Simulation summary

At the GGA-PBEsol level, Sr4GaSi3 (#25) (uniaxial strain ε = -0.5% along [001]) shows an average volume per atom of 27.6 Å^3/atom.

At the GAM level, NbMn4Co (#216) (remark: doubtful) shows an average volume per atom of 13.4 Å^3/atom.

At the r2SCAN+D3(BJ) level, nickel diselenide (NiSe2) (#166) shows a mean density of states in a window of roughly ±0.2 eV centred on E_F of 0.512 states/eV per atom and a mean magnitude of the group velocity on the Fermi surface of 3.876 10⁵ m/s.

At the MACE-MPA-0 (machine-learned potential) level, Sc4Pd3Au (Pm) shows a bulk modulus K of 87 GPa.

At the r²SCAN level, AuGeSb (#216) (uniaxial strain ε = +2% along [110]) shows a power reflection coefficient at 589 nm of 66.40 %, a refractive index at 589 nm of 2.893, an absorption index k at 589 nm of 4.392, a refractive index at 193 nm of 0.922 and an absorption index k at 193 nm of 2.222.

At the PBEsol+DMFT level, Ca2MnO4 (I4/mmm) (remark: not the ground state) shows a computed band gap of 1.50 eV.

At the HSE level, Ca2MoO5 (#5) (-1.5% (001) biaxial strain) shows a longest Ca–X distance (X = first-shell neighbor) of 2.620 Å and a perpendicular strain ε_⊥ along the (001) normal of 1.035 %.

According to vdW-DF2, KPH (#1) (uniaxial strain ε = -1.5% along [100]) has a computed lowest direct band-gap energy E_dir of 1.813 eV.

According to HSE, Mo4Rh8Co3Ni (#8) has a mean density of states in a window of roughly ±0.4 eV centred on E_F of 0.422 states/eV per atom, a spin polarization around the Fermi energy of 18.14 % and a maximum site-projected spin moment of 2.239 μB.

At the rev-vdW-DF2 level, C22H12Te4 (#2) (remark: doubtful) shows a m_e* of 2.78 mₑ.

According to PET-OMat-S (machine-learned potential), Pd3Au2Al (#65) has a bulk modulus K of 146 GPa.

According to PET-OMAD-S (machine-learned potential), In5BAs6 (#6) (+1% (001) biaxial strain) has an average volume per atom of 25.8 Å^3/atom.